DFT results

YRuGa [P-62m, hexagonal]
functional: PBEsol
remark: without LO-TO splitting
highest phonon wavenumber at q = 0 (without LO–TO splitting): 260 1/cm

NaLi2Zr3Rh3Sn3 [Imm2, orthorhombic], at 12 GPa
functional: HISS
remark: without LO-TO splitting
highest phonon wavenumber at q = 0 (without LO–TO splitting): 446 1/cm